DFT results

At the r²SCAN+rVV10 level, Hg4Cd30Te (P1) shows a mass density of 9.07 g/cm3, a decomposition energy (negative if stable) of 25 meV atom⁻¹, a cohesion energy of 1.30 eV per atom and a total density of states (TDOS) at E_F of 0.22 per eV per atom.